Computed values

La2Cu2Ga3 (C2/m) | r2SCAN | mean Bader charge on lanthanum atoms 1.29 e | mean Bader charge on copper atoms -0.58 e | mean Bader charge on gallium atoms -0.47 e
Rh5Zn3 (Cmmm) | r2SCAN | mean Bader charge on rhodium atoms -0.29 e | mean Bader charge on zinc atoms 0.48 e
Ca3GaGe3 (Imm2) | r2SCAN | mean Bader charge on calcium atoms 1.36 e | mean Bader charge on gallium atoms -0.50 e | mean Bader charge on germanium atoms -1.19 e
SrNiRhSi2 (I-4m2) | r2SCAN | mean Bader charge on strontium atoms 1.37 e | mean Bader charge on nickel atoms -0.35 e | mean Bader charge on rhodium atoms -1.18 e | mean Bader charge on silicon atoms 0.08 e
La3Cu2Ge3 (Cmcm) | r2SCAN | mean Bader charge on lanthanum atoms 1.44 e | mean Bader charge on copper atoms -0.48 e | mean Bader charge on germanium atoms -1.13 e
TiRuPdAl (P4mm) | r2SCAN | mean Bader charge on titanium atoms 1.49 e | mean Bader charge on ruthenium atoms -1.70 e | mean Bader charge on palladium atoms -1.55 e | mean Bader charge on aluminum atoms 1.76 e
Ir2B (Fdd2) | r2SCAN | mean Bader charge on iridium atoms -0.14 e | mean Bader charge on boron atoms 0.28 e
K2SrMgCl6 (P21/c) | r2SCAN+rVV10 | mean Bader charge on potassium atoms 0.87 e | mean Bader charge on strontium atoms 1.62 e | mean Bader charge on magnesium atoms 1.75 e | mean Bader charge on chlorine atoms -0.85 e
HoInTe2 (R-3m) | r2SCAN+rVV10 | mean Bader charge on holmium atoms 1.75 e | mean Bader charge on indium atoms 0.57 e | mean Bader charge on tellurium atoms -1.16 e
C9H10CuN6O (P-1) | r2SCAN+rVV10 | mean Bader charge on copper atoms 1.11 e | mean Bader charge on carbon atoms 0.33 e | mean Bader charge on oxygen atoms -1.20 e | mean Bader charge on nitrogen atoms -0.61 e | mean Bader charge on hydrogen atoms 0.08 e
Hf2PdPt (Amm2) | r2SCAN | mean Bader charge on hafnium atoms 1.76 e | mean Bader charge on palladium atoms -1.55 e | mean Bader charge on platinum atoms -1.97 e
CaNiH3BP2O10 (C2/c) | r2SCAN+U | mean Bader charge on calcium atoms 1.68 e | mean Bader charge on nickel atoms 1.44 e | mean Bader charge on hydrogen atoms 0.63 e | mean Bader charge on boron atoms 2.45 e | mean Bader charge on phosphorus atoms 3.88 e | mean Bader charge on oxygen atoms -1.52 e
Rb4Ac3PuTe8 (R-3m) | r2SCAN+rVV10 | mean Bader charge on rubidium atoms 0.79 e | mean Bader charge on actinium atoms 1.92 e | mean Bader charge on plutonium atoms 1.66 e | mean Bader charge on tellurium atoms -1.32 e
YNi8In3 (R3m) | r2SCAN | mean Bader charge on yttrium atoms 1.59 e | mean Bader charge on nickel atoms -0.37 e | mean Bader charge on indium atoms 0.45 e
BaPdZn2Ga (P4/mmm) | r2SCAN | mean Bader charge on barium atoms 1.13 e | mean Bader charge on palladium atoms -1.03 e | mean Bader charge on zinc atoms -0.01 e | mean Bader charge on gallium atoms -0.07 e
Fe2RhSi (P4mm) | r2SCAN | mean Bader charge on iron atoms 0.16 e | mean Bader charge on rhodium atoms -0.82 e | mean Bader charge on silicon atoms 0.50 e
K2Yb2BiSb (P4mm) | r2SCAN+rVV10 | mean Bader charge on potassium atoms 0.75 e | mean Bader charge on ytterbium atoms 1.22 e | mean Bader charge on bismuth atoms -1.95 e | mean Bader charge on antimony atoms -2.00 e
FrAgHfTe3 (P21/m) | r2SCAN+rVV10 | mean Bader charge on francium atoms 0.78 e | mean Bader charge on silver atoms 0.06 e | mean Bader charge on hafnium atoms 1.86 e | mean Bader charge on tellurium atoms -0.90 e
VBi (Pmma) | r2SCAN+rVV10 | mean Bader charge on vanadium atoms 0.40 e | mean Bader charge on bismuth atoms -0.40 e
Be4Si2O7(OH)2 (Cmc21) | r2SCAN | mean Bader charge on beryllium atoms 1.77 e | mean Bader charge on hydrogen atoms 0.60 e | mean Bader charge on silicon atoms 3.34 e | mean Bader charge on oxygen atoms -1.66 e
Co2Ni3 (C2/m) | r2SCAN | mean Bader charge on cobalt atoms 0.11 e | mean Bader charge on nickel atoms -0.07 e
C14H10Br2HgN4S2 (C2/c) | r2SCAN+rVV10 | mean Bader charge on mercury atoms 0.77 e | mean Bader charge on carbon atoms 0.20 e | mean Bader charge on nitrogen atoms -0.99 e | mean Bader charge on hydrogen atoms 0.10 e | mean Bader charge on sulfur atoms 0.15 e | mean Bader charge on bromine atoms -0.49 e
BaSrMnS3 (Pnma) | r2SCAN+rVV10 | mean Bader charge on barium atoms 1.47 e | mean Bader charge on strontium atoms 1.54 e | mean Bader charge on manganese atoms 1.12 e | mean Bader charge on sulfur atoms -1.37 e
BaInBi2 (C2/c) | r2SCAN+rVV10 | mean Bader charge on barium atoms 1.27 e | mean Bader charge on indium atoms 0.02 e | mean Bader charge on bismuth atoms -0.65 e